DFT results

At the r2SCAN meta-GGA level, the M'-TmTaO4 (1 1 -1) surface shows a surface energy of 1.03 J/m2.
At the r²SCAN+U level, orthorhombic As1 Fe2 O8 V1 in #38 shows a volume of 11.8 Å³/atom.
According to self-consistent phonons (a learned potential corrected by r²SCAN, on DFT's structure as the potential relaxed it when warm), xenotime YPO4 in I41/amd (temperature: 1300) has a lowest static frequency in the superlattice at 1300 K by SCPH in a potential corrected to r2SCAN of 57 cm⁻¹, a static frequency of the softest mode that doubles the cell at 1300 K by SCPH in a potential corrected to r2SCAN of 68 cm⁻¹, a static frequency of the lowest optical mode at Γ at 1300 K by SCPH in a potential corrected to r2SCAN of 132 cm⁻¹, an anharmonicity σ, with zero-point motion, at 1300 K by SCPH in a potential corrected to r2SCAN of 0.30, a volume at 1300 K by SCPH in a potential corrected to r2SCAN of 12.29 Å³ per atom and a vibrational free energy at 1300 K by SCPH in a potential corrected to r2SCAN of -281.4 meV per atom.
At the r2SCAN meta-GGA level, the (111) surface of SrAl2O4 in Pnma (remark: may be polar) shows a surface energy of 2.08 J/m2.
At the r²SCAN+rVV10 level, Rb3TaSe4 in Pmn21 shows an energy of formation of -1.31 eV/atom.
According to r2SCAN meta-GGA, monoclinic Bi2 Ca2 O7 in #15 has an energy of formation of -1.86 eV/atom.
At the r2SCAN meta-GGA level, rhombohedral Rb1 S2 Tb1 in #166 (remark: 4f moments left out) shows a net moment of 0.00 μB/atom.
According to r²SCAN+rVV10, the monoclinic As1 Sb3 Sn2 Zn2 (1 1 1) surface in #5 has a surface energy of 0.64 J/m2.
At the r2SCAN meta-GGA level, orthorhombic B4 Fe1 Th1 in #55 shows a bulk modulus of 198 GPa.
At the r²SCAN+U+rVV10 level, monoclinic Ca5 Cu1 O6 in #12 shows a largest atomic moment of 0.68 μB, a magnetisation of 0.00 T and a lead of parallel spins over the best other order of -1 meV per magnetic atom.
According to r2SCAN meta-GGA, W3TcC4 in P-6m2 has a density of 14.12 g/cm³, an energy above competing phases of 24 meV/atom, a cohesive energy of 7.70 eV/atom and a states at Fermi level of 0.21 per eV per atom.
According to r²SCAN+DMFT at 600 K with a fixed double counting, orthorhombic B1 Fe1 in #63 (double counting: fixed, kelvin: 600) has a magnetic ions' share of the states at the poorer edge of the gap by DMFT, taken as 0 if there is no gap or a wide band sets it of 0.00 %.
At the r2SCAN meta-GGA level, hexagonal Cs1 O3 Pa1 in #194 shows an elongation of the equilibrium shape of 1.34, a flatness of the equilibrium shape of 1, a share of the equilibrium shape on its main form of face of 56 %, a mean surface energy of the equilibrium shape of 0.78 J/m², a formation energy of a 5 nm particle of -3.162 eV per atom and a sphericity of the equilibrium shape of 0.93.
According to r2SCAN meta-GGA, SrCa3Lu8O16 in Pmn21 has a shear modulus of 75 GPa and a Young's modulus of 188 GPa.
According to r²SCAN+rVV10, rhombohedral Al1 As4 Ga1 In2 in #160 has a calculated band gap of 0.44 eV.
At the r2SCAN meta-GGA level, Mn2Pd in Immm shows an energy of formation of -0.35 eV/atom.
At the r2SCAN meta-GGA level, triclinic Mo3 O36 Sc17 Tc1 in #1 (remark: the magnetic order is undecided) shows a largest atomic moment of 1.71 μB, a magnetisation of 0.00 T and a lead of parallel spins over the best other order of -1 meV per magnetic atom.
According to r²SCAN+rVV10, hexagonal ordered InSe0.5S0.5 in #186 has an energy of formation of -0.67 eV/atom.
According to r2SCAN meta-GGA, B2 NiAl in #221 has a mean energy of a set of vacancies of 0.96 eV.
At the GGA-PBEsol level, the cubic B1 Ca2 Rh6 (1 1 0) surface in #225 shows a surface energy of 1.85 J/m2.
According to r²SCAN+rVV10, tetragonal In2 Ra1 Te4 in #97 has a net moment of 0.00 μB/atom.
According to a fit to the RPA's screening (on r²SCAN's bands), Tl3HgCdTa3O14 in C2/c has an inverse range of the screening of 1.35 Å⁻¹.
According to r2SCAN meta-GGA, the trigonal Ga2 Mg3 O18 Te4 (0001) surface in #150 has a surface energy of 0.95 J/m2.
According to r2SCAN meta-GGA, the hexagonal B4 Re3 (0001) surface in #194 has a work function of 4.46 eV.